Simulation summary

| compound | symmetry | functional | result |
|---|---|---|---|
| Sr-Pd-Al compound SrPd2Al5 | Immm | r²SCAN | shear modulus 48 GPa; Young's modulus 121 GPa |
| Ca4PBr5 | C2/m | r²SCAN | bulk modulus 23 GPa |